According to DFT-HSE06, Cd4MgHgBe2Te8 in Imm2 (+2.4% shear strain between [001] and [010]) has a calculated E_gap of 1.68 eV.
According to HISS, Pd2Al in C2/m, no. 12 has a calculated E_gap of 0.00 eV.
According to DFT-HSE06, Mg2Cd2S3Se in R3m, no. 160 has a calculated E_gap of 2.73 eV.
Measurements on CuAlSnSe4 (tetragonal) find a band gap of 1.9 eV. According to r2SCAN0, CuAlSnSe4 in I-4, no. 82 has a calculated E_gap of 2.63 eV.
At the DFT-HSE06 level, Sn2Se3Te in P-6m2 shows a calculated E_gap of 0.00 eV.
At the r2SCAN+SOC level, In4CuO7 in C2/m (at 16 GPa) shows a calculated E_gap of 0.00 eV.
According to GW (G₀W₀@HSE06), Zn2Sb2O7 in C2/m, no. 12 (+2.4% uniaxial strain along [001], other dimensions held) has a calculated E_gap of 4.22 eV.
At the DFT (LDA) level, C2H4N2S2 in P2_1/c, no. 14 shows a calculated E_gap of 2.15 eV.
At the DFT-PBEsol level, NbRu3O8 in C2/m, no. 12 (at 20 GPa) shows a calculated E_gap of 0.00 eV.
According to DFT-r2SCAN, Co7Al in Fm-3m, no. 225 (+1.5% biaxial strain in the (001) plane) has a calculated E_gap of 0.00 eV.
According to DFT-PBEsol, beta-Y2NCl3 in C2/m (+2.4% uniaxial strain along [010]) has a calculated E_gap of 1.98 eV.
At the revTPSS level, Ca2UP2O10 in C2/m, no. 12 shows a calculated E_gap of 2.04 eV.